First-principles data

monoclinic silver telluride(010) surface, 6.6 Å thick
functional: DFT (r2SCAN)
electron affinity (EA): 4.31 eV

corundum-type indium(III) oxide(0001) surface, 7.4 Å thick
functional: HSE06@PBE
electron affinity (EA): 4.95 eV
measured: In2O3 (Ia-3): electron affinity = 4.5 eV

ordered Hf0.75Zr0.25S2 in P-3m1, no. 164, two-dimensional crystal, 1-layer slab
functional: DFT (LDA)
electron affinity (EA): 5.57 eV

W2MoS4Se2, two-dimensional crystal
functional: AM05
electron affinity (EA): 3.95 eV

gallium selenide, two-dimensional crystal
functional: PBE+D3
electron affinity (EA): 3.76 eV

Pb5S3SeTe in R3m, (11-20) surface, 4.3 Å film
functional: DFT (LDA)
electron affinity (EA): 3.60 eV

ordered AlP0.5As0.5(100) surface in P-4m2, no. 115, 13.9 Å thick
functional: DFT (PBE)
electron affinity (EA): 4.54 eV

BP in P-6m2, sheet, 3 layers
functional: optB86b-vdW
electron affinity (EA): 4.45 eV

NaCl-type lithium iodide(110) surface, 4.3 Å thick
functional: DFT (PBE)
electron affinity (EA): 2.18 eV
measured: LiI (Fm-3m): electron affinity = 1.4 eV

hafnia(100) surface in P42/nmc, no. 137, 5.4 Å thick
functional: optB88-vdW
electron affinity (EA): 2.35 eV
measured: HfO2 (phase not stated): electron affinity = 2.5 eV

2H-silicon carbide(10-10) surface, 10.6 Å slab, dangling bonds saturated with H
functional: HSE06@PBE
electron affinity (EA): 1.87 eV

silica(100) surface in Pna21, no. 33, 10.2 Å thick
functional: DFT (PBEsol)
electron affinity (EA): 4.55 eV
measured: SiO2 (phase not stated): electron affinity = 0.9 eV